DFT results

* InZnTi3 (space group C2/m): r²SCAN electrons per atom (filled shells, Ti 3d) 3.0, band centre from the Fermi level (filled shells, Ti 3d) -1.17 eV, electrons per atom (filled shells, Zn 3d) 9.9, band centre from the Fermi level (filled shells, Zn 3d) -7.16 eV, electrons per atom (filled shells, In 5s) 1.2, band centre from the Fermi level (filled shells, In 5s) -6.24 eV